According to HSE, F on O's site next to Ti on Hf's site in monoclinic HfO2 [P21/c] (in its lowest form at each charge) (remark: not checked against measurements) has a trace of the relaxation volume tensor for q = +1, E$_F$ at the VBM of -4.9 Å3, a relaxation volume of the defect with charge +1, electron chemical potential at the CBM of -4.9 Å3, a gradient of formation energy against tensile biaxial strain, (001) plane, charge +1, p-type limit (E$_F$ at VBM) of 116 meV/% and a first derivative of the defect formation energy with respect to tensile strain, [100] uniaxial stress, q = +1, Fermi level pinned at the top of the valence band of 54 meV/%.

At the HSE06 on r2SCAN geometries level, a Zn atom (bonded to 4 O; to 3 O without the defect; 3.46 Å from the defect) at interstitial H (charge +1; as a hydroxyl; nearest metals Zn at 2.5 Å, In at 2.5 Å, Zn at 2.8 Å, In at 2.8 Å and Zn at 2.8 Å) in a-In–Ga–Zn–O with cation ratio In:Ga:Zn = 1:3:6 (remark: such values missed their lab check; a learned potential made the glass) shows a ⁶⁷Zn NMR quadrupolar coupling parameter C_Q of 29.4 MHz.

At the HSE06 (relaxed in HSE06) level, O interstitial in amorphous InGaZnO$_4$ (cooling rate 270 K/ps) (at a site where it rests at charge 0 as a peroxide ion, with O bonded to Ga at 1.98 Å, Ga at 2.12 Å, and O bonded to In at 2.09 Å, In at 2.22 Å, Fermi level at the conduction band minimum, against ½O2) (remark: a learned potential made the glass; not checked against measurements, and a related check on crystals missed; one site in one model; a lower form of another sort isn't counted) shows a defect formation energy, q = -1 of 0.09 eV.

According to PBE0-D3(BJ)//ωB97X-D3(BJ), the gas-phase EI fragmentation RhCl2(OH) + e⁻ → [RhCl(OH)]⁺ + Cl + 2e⁻ (remark: not checked against measurements; a ground state's spin is unsure) has a thermochemical threshold at 0 K of 11.99 eV.

According to r²SCAN, an O atom (bonded to 2 Ga and 2 Zn; 3.50 Å from the defect) at an O vacancy (charge +2; the missing O was bonded to 3 Ga; nearest metals Ga at 2.4 Å, Ga at 2.5 Å, Ga at 2.6 Å, Ga at 2.8 Å and Zn at 3.0 Å) in non-crystalline Ga-Zn oxide of metal composition Ga:Zn = 2:1 (remark: not checked against measurements; a learned potential made the glass; includes a lasting rearrangement of the glass; without the cell's charged background, about 0.2 eV higher per unit of positive charge; with the core hole its sign may differ) has an O 1s binding energy shift in the initial-state approximation, relative to the O mean in the pristine film of 0.02 eV and an initial-state oxygen 1s core-electron binding energy minus that of the same atom without the defect of -0.07 eV.

According to ωB97X-D3(BJ), gaseous HfClBr2⁺ (singlet, cation of: dibromochlorohafnium) has a Hf–Cl distance of 2.255 angstrom, a centre-to-ligand Hf–Br distance of 2.395 angstrom, an angle between two Hf–Br bonds of 111 ° and a ∠Br–Hf–Cl of 111 °.

According to r2SCAN+rVV10//rev-vdW-DF2, the formation of cyclo[CCH$_2$CCHCHCHCHCH]* and H* from cyclo[CCH$_2$CHCHCHCHCHCH]* on the Si termination of PtSi(011) (lattice constants b < a < c) (remark: the same calculation in rev-vdW-DF2 missed its lab check) has a forward activation barrier from the adsorbed reactant of 1.66 eV.

According to r2SCAN+rVV10, Co3/Ru(0001) (lowest total energy among the structures sampled, no cluster-surface reaction) (remark: this method missed its lab check; the reference is hcp Co, though this method puts fcc lower) has a formation energy per atom with respect to bulk metal of 0.61 eV.

At the harmonic transition-state theory on rev-vdW-DF2 level, the reaction Ti(CH3)2(Cp)* → Ti(CH3)(Cp)* + CH3* on Si-terminated C49-TiSi2(021) (axes a < c < b) (remark: this method missed its lab check on barriers) shows a base-10 logarithm of the forward reaction rate constant in s⁻¹ at 200 °C of 5.5, a base-10 logarithm of the forward reaction rate constant in s⁻¹ at 300 °C of 6.7, a base-10 logarithm of the forward reaction rate constant in s⁻¹ at 400 °C of 7.5 and a log10 of the backward rate constant in site⁻¹ s⁻¹ at 300 °C and unit coverages of -3.7.

According to ωB97M-V//ωB97X-D3(BJ), gaseous IrBr3 (name: iridium tribromide) (remark: not checked against measurements) has an ionization energy without geometry relaxation of 9.36 eV and a vertical electron affinity of 3.35 eV.

At the binary-encounter-Bethe (BEB) theory on Hartree-Fock orbitals with an ωB97M-V threshold level, gaseous AlF(OH)2 (name: fluorodihydroxoaluminium) (remark: not checked against measurements) shows a Maxwell-averaged electron ionisation rate coefficient ⟨σv⟩ at T$_e$ = 2 eV of 3.6e-17 m³/s, a Maxwell-averaged electron ionisation rate coefficient ⟨σv⟩ at T$_e$ = 3 eV of 4.8e-16 m³/s, a Maxwell-averaged electron ionisation rate coefficient ⟨σv⟩ at T$_e$ = 5 eV of 4.6e-15 m³/s and a Maxwell-averaged electron ionisation rate coefficient ⟨σv⟩ at T$_e$ = 10 eV of 3.2e-14 m³/s.

According to r2SCAN-D4//ωB97X-D3(BJ), the gas-phase ion-pair process e⁻ + Ru(NH$_2$)$_2$ → Ru(NH$_2$)⁺ + NH$_2$⁻ + e⁻ (remark: not checked against measurements; a ground state's spin is unsure) has a thermochemical threshold at 0 K of 9.93 eV.

At the rev-vdW-DF2//r2SCAN+rVV10 level, the reaction H(g) → H(surface) on Mo(110) + 4.8 H/nm² (adsorbed on the bare surface) (0.84 nm² slab cell) (remark: r2SCAN+rVV10 missed its lab check) shows a mean energy change of the reaction on going from zero to this coverage of -3.15 eV.

According to CCSD(T)//ωB97X-D3(BJ), gaseous B(OH)3 (name: trihydroxyborane) (remark: not checked against measurements) has an ionization energy without geometry relaxation of 12.48 eV and an IE_ad of 11.84 eV.

At the HSE06 ΔSCF on r2SCAN geometries level, an O–N defect pair (OC–NC) in carbon [Fd$\bar{3}$m] (charge -1, atom: C with 1 O at 1.37 Å and 3 C at 1.51 to 1.58 Å, 1.4 Å from the defect) (remark: such values missed their lab check) shows a C 1s binding energy shift with respect to the pristine bulk of 0.51 eV.

At the HSE06-D3(BJ)//r2SCAN+rVV10 level, the reaction O-H* + Hf(NEtMe)4 → O-Hf(NEtMe)3* + HNEtMe (Hf(NEtMe)4 = tetrakis(ethylmethylamido)hafnium) at a full inhibitor layer of (dimethylamino)trimethylsilane (bound by SiMe3(NMe2) + H* → SiC3H9* + C2H7N; 2.8 per nm²), less one molecule per cell, on a-SiO$_2$ with a surface OH coverage of 4.1 per nm² (in-plane cell area 1.45 nm²) (remark: not checked against measurements; one patch of a glass that a learned potential made; the slab has a lower form) shows an energy change of reaction from isolated reactants to adsorbed products of -1.72 eV and a ΔE$_{rxn}$ (separated reactants → separated products) of -1.09 eV.

At the r2SCAN+rVV10 level, Zn/Sn co-substituted wurtzite GaN with cation-site fractions of 4.17% Zn and 4.17% Sn (fully relaxed, single Ga$_{44}$Zn$_2$Sn$_2$N$_{48}$ SQS) (remark: not checked against measurements) shows an ε$_{11}$^S (static, ⊥ c) of 9.81 and a static dielectric constant along c at fixed strain of 10.87.

According to r2SCAN+rVV10, the reaction Ti-O + H2 → Ti-H + H-O of one molecule with one Ti-O bond in amorphous-phase TiO$_2$ (single reaction site picked for a low TS: breaking bond 1.87 Å, first shell of attacked Ti 5 O, first shell of leaving O 3 Ti, angles to the bond at leaving atom 101° and 124°) (remark: barely checked against measurements; a learned potential made the glass; other bonds change too; probably about 0.2 eV too low, to judge by coupled cluster on molecules; the search is unsure in glasses with a metal; reducing the cations instead may be far more favourable; includes the molecule's move from another atom, where it may react more easily; the attacked bond doesn't fully break) has a reaction barrier measured from the molecule's most stable state beside the bond of 0.44 eV.

At the r2SCAN+rVV10 level, the etch step F2(g) → F (on a further Si) + F (on a further Si and its neighbour Si), with the surface's Si-Si parted (the first reaction of F2 near the C-Si dimer bond of (*Si)2(*SiF)CF; C in place of the reacting Si atom) on Si(100)-(2×1), with one F on each dimer atom (1.18 nm² cell) (remark: not checked against measurements) shows an adsorption energy E$_{ads}$ before reaction (negative = exothermic) of -0.25 eV and an E$_{rxn}$ (product minus isolated reactants) of -6.09 eV.

According to rev-vdW-DF2, Si$_3$H$_8$* ⟶ SiH$_3$SiH$_2$SiH$_2$* + H* at the Ni-terminated (100) facet of δ-phase Ni$_2$Si (lattice constants b < a < c) (remark: not checked against measurements; an adsorbate has partly split) has a reaction energy for separately adsorbed reactants and products of -0.68 eV.

According to RPBE//rev-vdW-DF2, TaBr$_3$* on Al-terminated Al$_3$Ta(110) (remark: the same calculation in rev-vdW-DF2 missed its lab check on binding energies) has a Gibbs adsorption energy within the harmonic approximation at 200 °C and 10 Pa of -1.44 eV, a Gibbs adsorption energy within the harmonic approximation at 300 °C and 10 Pa of -1.15 eV and a Gibbs adsorption energy within the harmonic approximation at 400 °C and 10 Pa of -0.86 eV.

According to r2SCAN on r2SCAN+rVV10 geometries, an F atom (bonded to 2 Al of the surface; one of 2 alike) of reacted NF3 (split into N (on Al and Ni) and 3 × F (on Al)) on bare NiAl(110) surface (adsorbed at a surface density of 1.08 × 10¹⁴ per cm²) (remark: other products may be lower) has a Bader charge on F in the ground state of -0.93 e, an atoms-in-molecules (AIM) charge on F with the core vacancy present and its charge counted of -0.15 e and a Bader electron gain ΔN of the adsorbate in response to core ionization (overestimates the transferred charge) of 0.28.

According to r2SCAN-D4/SMD//B3LYP-D4, the aqueous-phase reaction between CH$_3$C(O)OOH and GeH$_2$F(GeH$_3$) forming CH$_3$COOH and GeHF(OH)(GeH$_3$) (pure water as a continuum only, non-dissociated solutes at 1 mol/L) (remark: checked against only a few measurements) has a ΔG$_{rxn}$ at 25 °C of -367.6 kJ mol⁻¹.

At the ωB97M-V/C-PCM//B3LYP-D4 level, acid-mediated (H$_3$O⁺) hydrolytic rupture of the Ge–O bond in the oxidized-SiGe model compound Ge(OH)$_3$-OSi(OH)$_3$ in water (associative pathway, 3 additional explicit waters, etchant concentration 1 mol/L) (remark: this method missed its lab check; probably too high, as the hydronium must stay beside the bond) shows a Gibbs free energy of the reactant complex relative to the separated reactants at 25 °C of 34.2 kJ mol⁻¹, a G$_{rel}$ of the 1st intermediate (adduct, T = 25 °C, referenced to separated reactants) of 49.5 kJ mol⁻¹, a free energy of intermediate 2 (an adduct) with respect to the isolated reactants at 25 °C of 68.7 kJ mol⁻¹ and a product-complex free energy at 25 °C, referenced to the free reactants of 48.3 kJ mol⁻¹.